DFT results

single F-for-O substitution in amorphous-phase InGaZnO₄, at an O site originally bonded to Ga at 1.83 Å, In at 2.11 Å, In at 2.18 Å, In at 2.27 Å; HISS (remark: a learned potential made the glass; not checked against measurements; one site in one model; includes a lasting rearrangement of the glass); (1+/1-) level's depth below the conduction band minimum: -0.54 eV